{"compound": "a-Ga-Zn-O (cation ratio Ga:Zn = 2:1)", "system": "Ga atom (bonded to 6 O; 2.93 Å from the defect) at interstitial H (charge -1; as a hydroxyl; nearest metals Zn at 2.4 Å, Zn at 2.5 Å, Zn at 2.6 Å, Zn at 2.8 Å and Ga at 2.8 Å)", "method": "DFT (r2SCAN)", "remark": "such values missed their lab check; a learned potential made the glass; metals trap two of the electrons, and in HSE06 such forms are almost never as stable as charge +1; includes a lasting rearrangement of the glass", "quadrupole coupling C_Q of ⁷¹Ga [MHz]": -14.2, "field-gradient asymmetry η": 0.35}